Ni2AgAl5 (space group P2)
functional: SevenNet-l3i5 (machine-learned potential)
volume: 14.2 Å³ per atom

Ge₃SeTe₂ (space group I4/mmm, no. 139)
functional: SevenNet-0 (machine-learned potential)
volume: 25.9 Å³ per atom

Co₃Ge₃NiSi (space group R3, no. 146), -2.4% biaxial strain in the (10-10) plane, other dimensions held
functional: DFT (r2SCAN)
⟨d_NN⟩: 2.321 Å
shortest Ge–neighbor distance in the first coordination shell: 2.330 Å
maximum first-shell Ge–neighbour separation r_max: 2.843 Å

Ca₄GaNi₄ (space group C2/m, no. 12)
functional: v2-sregTM
average DOS within approximately ±0.2 eV of the Fermi level: 0.541 states/eV per atom

C₂H₈Cl₂N₄O₂Zn (space group P1̄, no. 2)
functional: rVV10
orientationally averaged effective hole mass (harmonic average): 4.909 m_e

Cr₄Se₈Zr (space group P3̄m1, no. 164)
functional: DFT (PBEsol)
average DOS within approximately ±0.4 eV of the Fermi level: 0.430 states/eV per atom
spin polarization ratio near the Fermi energy: 53.41 %
largest atomic spin magnetic moment: 2.594 Bohr magnetons

L12 Pd₃Ti, +2.4% biaxial strain in the (111) plane
functional: hybrid DFT (HSE06)
elastic strain energy: 19.07 meV/atom
average in-plane stress (tensile positive): 8.124 GPa

Nb₃W₃Zr₂ (space group Immm, no. 71), on the lattice of Nb3V2W3
functional: DFT (r2SCAN)
incompressibility: 274 GPa